r2SCAN gives an In atom (bonded to 4 O; to 5 O without the defect; 2.45 Å from the defect) at an O vacancy (charge 0; the missing O was bonded to 2 In and 1 Ga; nearest metals In at 2.4 Å, In at 2.5 Å, Ga at 3.1 Å, Ga at 3.4 Å and In at 3.5 Å) in reduced-density amorphous InGaZnO₄ (ρ = 5.24 g cm⁻³) (remark: not checked against measurements; a learned potential made the glass; with the core hole its sign may differ) an initial-state In 1s binding-energy shift (relative to its element's mean in the defect-free film) of 0.58 eV and an initial-state In 1s binding-energy shift (relative to the same atom without the defect) of 0.68 eV.